{"formula": "Sn(NMe2)4 adsorbed on α-cristobalite SiO2(101) with 2.4 OSiMe3 and 2.4 OH per nm²", "case": "coverage 0.61 per nm², reacted: split into SnC4H12N2 (unbound), C2H6N (on Si) and C3H9N (with CH3 from the surface, unbound), 2 Sn-N bonds opened", "xc": "rev-vdW-DF2//r2SCAN+rVV10", "remark": "not checked against measurements; one of several forms of this termination; other products may be lower", "E_ads for reactive adsorption from the gas phase (negative if exothermic) [eV]": -1.58}